DFT results

bare W(100), one impact of a neutral 15 eV He atom, incident along the normal, on a line that passes 0.70 Å from W at the top and 1.57 Å from W 1.5 Å below the top, slab at 0 K, at the moment of the greatest force on the projectile by r2SCAN molecular dynamics (remark: one trajectory, not a mean) -> force on the projectile 45.1 eV/Å, distance from the projectile to the nearest W atom 1.18 Å, depth of the projectile (below the host's highest atom, negative above it) -0.83 Å, kinetic energy of the projectile 4.86 eV
pristine copper (111) surface, one impact of a neutral 5 eV F atom, incident along the normal, aimed at a point 0.1 Å from the highest Cu atom, on a line that passes 0.10 Å from Cu at the top and 1.36 Å from Cu 2.1 Å below the top, slab at 0 K, at the moment of the greatest force on the projectile by r2SCAN molecular dynamics (remark: one trajectory, not a mean) -> force on the projectile 40.0 eV/Å, distance from the projectile to the nearest Cu atom 1.29 Å, depth of the projectile (below the host's highest atom, negative above it) -1.27 Å